Computed values

A substitutional Pt impurity at the Be site (Pt$_{Be}$) in alpha-BeO was studied in r²SCAN (remark: the spin is unsure), where its m$_{loc}$(Pt), q = +1, PAW-sphere projection equals 0.58 μ_B and its m$_{loc}$(Pt), q = -1, PAW-sphere projection equals 0.72 μ_B.